At the LAK on r²SCAN geometries level, an In atom (bonded to 5 O; 3.29 Å from the defect) at an O vacancy holding two H (charge 0; as two H on metals; the missing O was bonded to 2 In, 1 Ga and 1 Zn; nearest metals Zn at 2.1 Å, In at 2.2 Å, Ga at 2.3 Å, In at 2.4 Å and In at 3.3 Å) in amorphous In-Ga-Zn oxide (In:Ga:Zn = 1:2:1) (remark: such values missed their lab check, which had only other elements; a learned potential made the glass) shows a ¹¹⁵In C_Q of 82 MHz.

At the rev-vdW-DF2 level, OH on Me-amd-precovered Ir(111) (2.5 Me-amd/nm²) (1.61 nm² cell, Me-amd: N,N'-dimethylacetamidinate) shows a shortest adsorbate-to-substrate O–Ir bond distance of 2.03 Å and an O–H bond distance in the adsorbate of 0.98 Å.

At the rev-vdW-DF2//r²SCAN+rVV10 level, HfCp(NMe2)3 adsorbed on amorphous HfO2 with 6.7 F per nm² (coverage 0.84 per nm², intact) (remark: not checked against measurements; one small patch, and a learned potential made the glass; the surface is metastable, as it has a lower form) shows an adsorption energy, negative when adsorption is favourable of -1.77 eV.

According to r²SCAN, a Ga atom (bonded to 5 O; to 4 O without the defect; 2.71 Å from the defect) at interstitial H (charge +1; as a hydroxyl; nearest metals Zn at 2.3 Å, Ga at 2.6 Å, Ga at 2.7 Å, In at 2.9 Å and Zn at 2.9 Å) in amorphous In-Ga-Zn oxide (In:Ga:Zn = 1:1:4) (remark: not checked against measurements; a learned potential made the glass; without the cell's charged background, about 0.2 eV higher per unit of positive charge; with the core hole its sign may differ) has a ΔE_B(Ga 1s, initial state) with respect to the pristine-film Ga average of 0.01 eV and an initial-state chemical shift of the Ga 1s XPS binding energy from the same atom's defect-free value of 0.29 eV.

At the RPBE//rev-vdW-DF2 level, the reaction SiHCl3* → SiCl3* + H* on Si-terminated ZrSi2(021) (axes c < a < b) shows an apparent activation energy relative to the gas-phase reactant of 0.68 eV.

At the r²SCAN+rVV10 level, the etch step *Al + *OH + HF(g) + H2O(g) → *Al-F + H2O(g) + H2O(g) (HF turning OH into H2O, with H2O as the proton's relay) on hydroxyl-terminated α-Al₂O₃(0001) with 15.3 bridging OH groups per nm² (1.37 nm² supercell) (remark: not checked against measurements; a surface atom is also pulled from its site) shows a reaction energy from the separated reactants to the separated products of 1.91 eV and a ΔE from separated reactants to adsorbed products, prior to desorption of -0.14 eV.

According to r²SCAN ΔSCF on r²SCAN+rVV10 geometries, a C atom (bonded to 3 H and Pt; one of 3 alike) of intact adsorbed Pt(MeCp)Me3 on bare Ge(100), with buckled dimers (p(2×2)) (coverage 0.78 per nm²) (remark: not checked against measurements; partly dissociated, with a bond stretched by over 18%; at best metastable, as a reacted form is lower) has a core-level C 1s binding-energy shift (relative to C bonded to 3 H and Pt in gaseous Pt(MeCp)Me3) of -1.16 eV, an initial-state part of the C 1s shift (relative to C bonded to 3 H and Pt in gaseous Pt(MeCp)Me3) of 0.72 eV and a final-state (screening) part of the C 1s shift (relative to C bonded to 3 H and Pt in gaseous Pt(MeCp)Me3) of -1.88 eV.

At the r²SCAN level, Crᵢ in alpha-calcium fluoride shows a distance between Cr and its nearest neighbor F in the -4 charge state of 2.47 Å.

According to r²SCAN+rVV10 on rev-vdW-DF2 geometries, an ordered monolayer of the carboxylic acid C7H5F9O2 (R-COOH → RCOO* + ½ H2, R = 1H,1H,2H,2H-perfluorohexyl) on Cu(100) (clean surface) (1-molecule cell, 2.25 molecules/nm²) (remark: not checked against measurements) has a SAM formation energy per molecule vs the unfunctionalized surface and gas-phase precursor (negative if exothermic) of -1.71 eV and a substrate work function before coating of 4.65 eV.

At the HISS level, vacant O site near the boundary between non-crystalline Hf₀.₅Zr₀.₅O₂ and non-crystalline SiO₂ (5.6 Å into the amorphous Hf0.5Zr0.5O2 from interface 1, total charge +1, reaction: H in the O vacancy → the vacancy + H on a nearby anion) (remark: one path at one site in one model; an end point may not be fully relaxed; may include a change elsewhere in the stack; a lower spin state wasn't relaxed; not checked against measurements) shows a forward reaction barrier of 2.78 eV, a backward barrier of 0.57 eV and a reaction energy ΔE_r (E_FS − E_IS) of 2.21 eV.

According to DFT-LDA, a bilayer of GaSe-type GaInSe2 (Se-Ga-In-Se from the bottom) on SnSe2 in AbC AccA stacking (sites lettered from the bottom, anions in capitals, strained to a common lattice) (remark: not checked against measurements) has a valence band maximum with respect to the top-surface vacuum level of -6.066 eV and an E_CBM w.r.t. the vacuum above the top surface of -5.583 eV.

At the ωB97M-V/SMD//B3LYP-D4 level, the aqueous cleavage of the Si-C bond of SiH-CH2 at a corner of the cage Si4(CH2)6, whose other corners bear H (a cluster model of SiC) by F⁻ (associative attack at 1 molar etchant, with 3 more water molecules included explicitly) (remark: this method missed its lab check; a lower path may exist) shows a gas-phase electronic contribution to ΔG‡ at 25 °C of 25.2 kJ/mol, a continuum solvation contribution to the Gibbs energy of activation at 25 °C of 87.7 kJ/mol, a zero-point energy contribution to the Gibbs free energy of activation at 25 °C of -0.2 kJ/mol, a thermal enthalpy contribution to ΔG‡ at 25 °C of 0.3 kJ/mol and a −TΔS‡ at 25 °C of 54.4 kJ/mol.

According to HSE, the F_N-In_Ga associate in wurtzite gallium nitride (charge +1, spin 1/2, about Cs symmetry, nucleus: F with 3 Ga at 2.06 to 2.10 Å, part of the defect, 2.56 Å from the atom with the most spin) (remark: this charge is never the stable one; in a test radical the isotropic part was over 25% off the all-electron value) has a principal value of A(¹⁹F) with the smallest magnitude of 1475 MHz, a middle-magnitude ¹⁹F HFC tensor principal component of 1478 MHz, a ¹⁹F principal hyperfine coupling constant (largest in magnitude) of 1806 MHz and a core contribution to the ¹⁹F Fermi-contact hyperfine coupling of -38.1 MHz.

At the r²SCAN level, an In atom (bonded to 6 O; 2.72 Å from the defect) at interstitial H (charge +1; as a hydroxyl; nearest metals In at 2.5 Å, In at 2.6 Å, In at 2.7 Å, In at 2.8 Å and In at 3.0 Å) in amorphous In₂O₃ (a-In₂O₃) (remark: such values missed their lab check, which had only other elements; a learned potential made the glass) shows a ¹¹⁵In C_Q of -173 MHz and an EFG asymmetry parameter η of 0.70.

According to optB88-vdW//rev-vdW-DF2, the reaction 1/2 [CoCl2]2(g) + 22/3 SiH2Cl2(g) → CoSi2(s) + 2/3 SiCl4(g) + 14/3 SiHCl3(g) + 5 H2(g) (remark: this method missed its lab check, putting depositions too far uphill) has an electronic reaction energy ΔE_r of -3.76 eV, a free energy of reaction, ΔG_r, at 200 °C and a partial pressure of 1 bar for each gas of -4.55 eV, a free energy of reaction, ΔG_r, at 300 °C and a partial pressure of 1 bar for each gas of -4.68 eV and a free energy of reaction, ΔG_r, at 400 °C and a partial pressure of 1 bar for each gas of -4.81 eV.

At the RPBE on rescaled PBEsol geometries level, adsorbed atomic H on the (110) surface of RuAl in Pm-3m (unreconstructed, with the step along [1-11], on the vicinal (5 4 -1) surface with terraces 10.9 Å wide, one H per 10.3 Å of step) (remark: the same calculation in r2SCAN+rVV10 missed its lab check; the binding is too near zero to tell its sign) shows an E_terrace − E_step (total energies at the most stable site of each kind, positive if the step is preferred) of -0.04 eV, a shift in step-edge energy per unit length for terrace-to-step transfer of hydrogen of 3 meV/Å, a base-10 logarithm of the occupation of the most favourable step site relative to the most favourable terrace site (dilute Boltzmann approximation, 25 °C) of -0.6, a base-10 logarithm of the occupation of the most favourable step site relative to the most favourable terrace site (dilute Boltzmann approximation, 200 °C) of -0.4 and a base-10 logarithm of the occupation of the most favourable step site relative to the most favourable terrace site (dilute Boltzmann approximation, 400 °C) of -0.3.

At the harmonic transition-state theory on RPBE//rev-vdW-DF2 level, the reaction Ni(CH2CHCH2)(Cp)* → Ni(CH2CHCH)(Cp)* + H* on Al-terminated NiAl(100) (remark: the barrier may be too low, as DFT didn't follow the whole path) shows a log10 of the forward rate constant in s⁻¹ at 200 °C of 6.1, a log10 of the forward rate constant in s⁻¹ at 300 °C of 7.2, a log10 of the forward rate constant in s⁻¹ at 400 °C of 8.0, a log10 of the backward rate constant in site⁻¹ s⁻¹ at 300 °C and unit coverages of 4.1 and a common logarithm of the reaction probability per molecule striking the surface from the gas at 300 °C of 0.0.

According to HSE, Re_Cd in sphalerite-type cadmium telluride has a distance between Re and its nearest neighbor Te in the +2 charge state of 2.57 Å, a magnitude of the Re displacement from its lattice site for defect charge +2 of 0.04 Å, a distance between Re and its nearest neighbor Te in the 0 charge state of 2.75 Å and a magnitude of the Re displacement from its lattice site for defect charge 0 of 0.03 Å.

According to HSE, Al on Y's site next to Ge on Y's site in cubic Y2O3 in Ia-3 (charge 0, spin 1/2, on the Y site with 6 O at a mean 2.28 Å and the Y site with 6 O at a mean 2.28 Å, about C1 symmetry, nucleus: Al with 4 O at 1.82 to 1.89 Å, part of the defect, 3.87 Å from the atom with the most spin) (remark: this charge is never the stable one) has a ²⁷Al nuclear quadrupole coupling constant (NQCC) of -5.66 MHz, an EFG asymmetry parameter η of 0.40 and a net spin within the atom's Voronoi cell of 0.000 electrons.

According to DD-PBE0 on HSE06 geometries, the Ge_Al-Hf_Al associate in wurtzite aluminum nitride (charge +1, spin 1/2, about C1 symmetry, nucleus: N with 3 Al at 1.89 to 1.91 Å and 1 Ge at 1.92 Å, 1.92 Å from the atom with the most spin) (remark: this charge is never the stable one) has a ¹⁴N isotropic hyperfine coupling constant of 37.7 MHz, a ¹⁴N anisotropic hyperfine constant b (A∥ = a + 2b) of 3.45 MHz, a ¹⁴N nuclear quadrupole coupling constant of 1.76 MHz and a net spin within the atom's Voronoi cell of 0.083 electrons.

At the HSE level, Ag_Ga in ordered Ga₀.₇₅Al₀.₂₅P in P4̄3m (ordered structure, atoms exchanged with the bulk elements) (remark: not checked against measurements) shows a defect formation energy E^f for a mid-gap Fermi level of 2.60 eV, a most stable charge state with the Fermi level at midgap of -2 e, an energy of formation for net charge +1 with the electron chemical potential at the VBM of 3.27 eV, an energy of formation for net charge 0 with the electron chemical potential at the VBM of 3.31 eV, an energy of formation for net charge -1 with the electron chemical potential at the VBM of 3.88 eV and an energy of formation for net charge -2 with the electron chemical potential at the VBM of 4.89 eV.

According to r²SCAN+rVV10, B3-type GaN with cation-site occupancies of 25% Ca and 12.5% Nb (fully relaxed, single Ga₃₀Ca₁₂Nb₆N₄₈ SQS) has a CN_eff(Ga) of 3.8, an average length of bonds to Ga of 1.959 Å, a CN_eff(Nb) of 3.8, an average length of bonds to Nb of 1.947 Å, a CN_eff(Ca) of 3.9 and an average length of bonds to Ca of 2.296 Å.

At the rev-vdW-DF2 level, bond scission in CH₃OH* to give CH₃* and OH* on Ru(0001) with a pre-existing CO adlayer of density 9.8 nm⁻² (supercell area of 1.02 nm²) (remark: the barrier may be too high, as the path starts above the reactants' lowest state) shows a d(C–O) at the transition state for the bond being cleaved of 2.33 Å, an imaginary frequency of the transition state (magnitude, rigid slab) of 402 cm⁻¹, a net Bader charge of the adsorbate at the transition state of -0.14 e and a ZPVE correction to the forward barrier height of -0.17 eV.

At the r²SCAN level, o-ZrO₂ (Pca2₁, polar) (film orientation (101), biaxial strain -1%, switching mode uniform, path via Pbcm with O through the cation planes) (remark: not checked against measurements) shows a switching barrier E_b of 134.9 meV per formula unit and a P_sp (half the switching charge along c) of 66.5 μC cm⁻².

According to HSE, a pair made of Si-site Sc and Si-site vanadium in 4H-silicon carbide in P6₃mc (4H polytype, charge -1, spin 1/2, on the quasi-cubic site of Si and the quasi-cubic site of Si, about C1 symmetry, nucleus: Si with 4 C at 1.86 to 1.89 Å, 3.07 Å from the atom with the most spin, mean of 2 alike) (remark: the isotropic part lacks core polarization) has a smallest-magnitude principal value of the ²⁹Si hyperfine tensor of -22.8 MHz, a ²⁹Si hyperfine parameter A_2 (principal values ordered by magnitude) of -23.2 MHz and a largest-magnitude principal component of A(²⁹Si) of -27.8 MHz.

At the HSE level, the Pt_Si-Siᵢ associate in diamond cubic silicon in Fd3̄m (M_tot = 1 μ_B at q = +1, M_tot = 0 μ_B at q = 0) (remark: it has rearranged away from the named sites; such values missed their lab check) shows an effective mode energy in charge state +1, one-dimensional +1/0 configuration coordinate of 25 meV, a relaxation energy in charge state 0, from the equilibrium geometry of charge state +1 of 0.11 eV, a HR factor, q = 0, starting at the q = +1 geometry of 4.5, an effective mode energy in charge state 0, one-dimensional +1/0 configuration coordinate of 24 meV and a spectral width of the emission at T = 0 K (e⁻ capture, initial q = +1) of 0.13 eV.

According to HSE, the N_O-N_O associate in rocksalt magnesium oxide (charge-state-specific ground-state geometry) (remark: not checked against measurements) has a (2+/−) defect level above the top of the valence band of 2.31 eV, a linear pressure coefficient of ε(+2/-1) − E_VBM of -15 meV/GPa and a pressure derivative of the (+2/-1) level depth below the conduction-band minimum of 80 meV/GPa.

At the rev-vdW-DF2 level, an ordered monolayer of the carboxylic acid C12H25NO2 (R-COOH → RCOO* + ½ H2, R = 11-aminoundecyl) on Mo(110) (clean surface) (1-molecule cell, 3.58 molecules/nm²) (remark: not checked against measurements; a carboxylate has bent over, and binds through its carbon too) shows a SAM formation energy per molecule vs the unfunctionalized surface and gas-phase precursor (negative if exothermic) of -3.34 eV and an area-normalized reaction energy with respect to the uncoated substrate and the vapor (negative values favorable) of -11.9 eV/nm².

At the LAK on r²SCAN geometries level, an O atom (bonded to 3 In and 1 Zn; 3.06 Å from the defect) at an O vacancy (charge 0; the missing O was bonded to 2 In and 2 Zn; nearest metals Zn at 1.8 Å, In at 1.9 Å, Zn at 2.1 Å, In at 2.4 Å and Ga at 3.4 Å) in amorphous mixed oxide of indium, gallium and zinc in the atomic proportions 4:2:3 (remark: such values missed their lab check; a learned potential made the glass) shows a ¹⁷O quadrupolar coupling constant C_Q of 4.36 MHz.

According to rev-vdW-DF2, a layer of atomic H on the Pd(111) surface (15.1 H atoms/nm²) (remark: this method missed its lab check on pure metals) has an average adsorption energy per H atom with respect to ½ H₂(g), negative for exothermic adsorption of -0.51 eV.

According to LAK on r²SCAN geometries, a Ga atom (bonded to 4 O at 1.80 to 1.91 Å) in Ga-Zn-O in the amorphous phase (Ga:Zn at. ratio 5:1) (no defects, quench #6) (remark: such values missed their lab check; a learned potential made the glass) has a gallium-71 quadrupolar coupling C_Q of -9.6 MHz.

According to RPBE//rev-vdW-DF2, MeCpH adsorbed on Rh(100) (MeCpH: 1-methylcyclopentadiene) (remark: the same calculation in rev-vdW-DF2 missed its lab check on binding energies) has a harmonic Gibbs free energy of adsorption at 10 Pa and 200 °C of 0.43 eV, a harmonic Gibbs free energy of adsorption at 10 Pa and 300 °C of 0.72 eV and a harmonic Gibbs free energy of adsorption at 10 Pa and 400 °C of 1.01 eV.